We ran TASK on complex of one oxygen vacancy and 2 chlorine atoms near the a-SiO$_2$/a-InGaZnO$_4$ interface (1.3 Å into the amorphous InGaZnO4 from interface 1) (remark: one site in one model; a metastable level in HSE06; the glass itself may hold the carrier; its depth differs with its charge; the same calculation in HSE06 missed its lab check) and found that its (+1/0) charge transition level above the VBM of amorphous InGaZnO$_4$ is 0.19 eV.